Crystal & Space group & Case & Theory & Calculated E$_{gap}$ [eV] & experiment \\
\hline
cubic SrTiO3 & Pm-3m & - & hybrid DFT (HSE06) & 3.34 & band gap = 3.2 eV (cubic perovskite) \\
B$_7$N$_4$P$_3$ & R3m & under biaxial strain of +0.75% in the (0001) plane & DFT (PBE) & 0.00 & - \\
KMgYN2 & P-4m2 & - & DFT (LDA) & 1.13 & - \\
YIn$_2$Al$_2$N$_5$ & Cm & uniaxially strained by +2% along [010], zero transverse strain & RPBE & 1.33 & - \\
Sc4InN5 & C2/m & - & DFT (PBE) & 0.72 & - \\
HfO2 & P42/nmc & +1.6% biaxial strain in the (001) plane & GW (G0W0@PBE) & 6.07 & unstrained HfO2 (monoclinic, P21/c): band gap = 5.8 eV \\
Sr$_2$HfZrO$_6$ & P2$_1$/c & under biaxial strain of +2.4% in the (001) plane & HSE06@PBE & 5.48 & - \\
CdZn$_3$S$_2$Se$_2$ & Cmm2 & under biaxial strain of +2.4% in the (100) plane & DFT (PBEsol) & 0.94 & - \\
In3GaO6 & R3 & +1.2% biaxial strain in the (0001) plane & DFT (PBE) & 1.03 & - \\
Li4AuCuSb2 & R3m & - & PBE0 & 1.15 & - \\
cubic perovskite MgTiO$_3$ & - & 8 GPa & DFT (PBE) & 1.88 & MgTiO3 (R-3) at ambient pressure: band gap = 3.7 eV (298 K) \\
Zn4HfSnO8 & P2/m & - & AM05 & 1.51 & - \\